DFT results

crystal	case	method	remark	infrared band strength per cell for out-of-plane polarisation [km/mol]
α-cristobalite SiO2(101) slab bearing 4.9 single silanols (≡Si-OH) per square nanometer of surface	band of the bend of CH bonded to two C and Ru (the 6th highest in wavenumber of 8 such; one mode per cell) at the reacting site after the step Ru(chd)(CO)3 → Ru(chd)(CO)2* + CO (chd = 1,3-cyclohexadiene), 1.6 nm² cell	r2SCAN+rVV10	not checked against measurements; the product may have lower forms	5.1